compound	system	method	length of the shortest copper–copper bond [angstrom]	maximum bond distance r_max(Cu–Cu) [angstrom]	d(Cu–O_ads) [angstrom]
bare Cu(111)	surface Cu atom (bonded to 9 Cu, and to O of the adsorbate; 0.1 Å above the adsorbate-free surface's top heavy atom; one of 6 alike) beside intact adsorbed RuO4, coverage 1.14 per nm²	r²SCAN+rVV10	2.45	2.61	1.98